Task: estimate the r2SCAN result for TlCoPaS3 (#63).
Answer: mean vibrational wavenumber of the Tl sublattice 36 cm^-1, mean vibrational wavenumber of the Co sublattice 158 cm^-1, mean vibrational wavenumber of the Pa sublattice 99 cm^-1 and mean vibrational wavenumber of the S sublattice 230 cm^-1

Task: estimate the r2SCAN result for B2 ScIr (#221).
Answer: mean vibrational wavenumber of the Sc sublattice 247 cm^-1 and mean vibrational wavenumber of the Ir sublattice 117 cm^-1

Q: What does r2SCAN give for TiFeAl2 (#216)?
A: The ⟨ω_ph⟩ is 256 cm^-1, the Debye characteristic temperature from the first moment of the phonon spectrum is 491 K, the width of the largest phonon bandgap is 9 cm^-1, the ZPVE is 47.6 meV/atom and the constant-volume specific heat (Cv, 298 K) is 0.551 J g⁻¹ K⁻¹.

Task: estimate the r2SCAN+U result for BaFeTeO6 (#149) (remark: Force constants that were fitted to randomly displaced supercells do give a clearly imaginary mode, which these waves may have missed).
Answer: mean vibrational wavenumber of the Ba sublattice 91 cm^-1, mean vibrational wavenumber of the Fe sublattice 295 cm^-1, mean vibrational wavenumber of the Te sublattice 238 cm^-1 and mean vibrational wavenumber of the O sublattice 432 cm^-1

Task: estimate the r2SCAN+U result for CoCO3 (#62).
Answer: mean vibrational wavenumber of the Co sublattice 197 cm^-1, mean vibrational wavenumber of the C sublattice 1014 cm^-1 and mean vibrational wavenumber of the O sublattice 536 cm^-1

Task: estimate the r2SCAN result for Zn2MoO4(TeO3) (#4).
Answer: mean vibrational wavenumber of the Zn sublattice 173 cm^-1, mean vibrational wavenumber of the Mo sublattice 292 cm^-1, mean vibrational wavenumber of the Te sublattice 181 cm^-1 and mean vibrational wavenumber of the O sublattice 431 cm^-1

Task: estimate the r2SCAN result for BaCaSn (#129).
Answer: mean vibrational wavenumber of the Ba sublattice 63 cm^-1, mean vibrational wavenumber of the Ca sublattice 159 cm^-1 and mean vibrational wavenumber of the Sn sublattice 88 cm^-1

Task: estimate the r2SCAN result for Cu3TaTeSe3 (#160).
Answer: mean vibrational wavenumber of the Cu sublattice 131 cm^-1, mean vibrational wavenumber of the Ta sublattice 156 cm^-1, mean vibrational wavenumber of the Te sublattice 123 cm^-1 and mean vibrational wavenumber of the Se sublattice 164 cm^-1

Task: estimate the r2SCAN+rVV10 result for Ba2MgSe3 (#62).
Answer: mean vibrational wavenumber of the Ba sublattice 86 cm^-1, mean vibrational wavenumber of the Mg sublattice 252 cm^-1 and mean vibrational wavenumber of the Se sublattice 121 cm^-1

Q: What does r2SCAN+rVV10 give for Ba3MgUS6 (R-3c)?
A: The mean vibrational wavenumber of the Ba sublattice is 90 cm^-1, the mean vibrational wavenumber of the Mg sublattice is 239 cm^-1, the mean vibrational wavenumber of the U sublattice is 99 cm^-1 and the mean vibrational wavenumber of the S sublattice is 210 cm^-1.

Q: What does r2SCAN give for Ba2YCu5S6 (#12)?
A: The mean vibrational wavenumber of the Ba sublattice is 86 cm^-1, the mean vibrational wavenumber of the Y sublattice is 146 cm^-1, the mean vibrational wavenumber of the Cu sublattice is 119 cm^-1 and the mean vibrational wavenumber of the S sublattice is 233 cm^-1.

Task: estimate the r2SCAN result for RbZnBe3F9 (#188).
Answer: mean vibrational wavenumber of the Rb sublattice 77 cm^-1, mean vibrational wavenumber of the Zn sublattice 191 cm^-1, mean vibrational wavenumber of the Be sublattice 710 cm^-1 and mean vibrational wavenumber of the F sublattice 314 cm^-1

Q: What does r2SCAN+rVV10 give for KNdSiS4 (#4)?
A: The mean vibrational wavenumber of the K sublattice is 101 cm^-1, the mean vibrational wavenumber of the Nd sublattice is 107 cm^-1, the mean vibrational wavenumber of the Si sublattice is 403 cm^-1 and the mean vibrational wavenumber of the S sublattice is 240 cm^-1.

Task: estimate the r2SCAN+rVV10 result for C4H10N2O10Zn (#15).
Answer: mean vibrational wavenumber of the N sublattice 930 cm^-1, mean vibrational wavenumber of the H sublattice 1732 cm^-1, mean vibrational wavenumber of the Zn sublattice 167 cm^-1, mean vibrational wavenumber of the C sublattice 876 cm^-1 and mean vibrational wavenumber of the O sublattice 485 cm^-1

Q: What does r2SCAN give for nitratine (NaNO3)?
A: The mean vibrational wavenumber of the Na sublattice is 185 cm^-1, the mean vibrational wavenumber of the N sublattice is 947 cm^-1 and the mean vibrational wavenumber of the O sublattice is 472 cm^-1.

Q: What does r2SCAN give for cooperite (PtS)?
A: The mean vibrational wavenumber of the Pt sublattice is 128 cm^-1 and the mean vibrational wavenumber of the S sublattice is 368 cm^-1.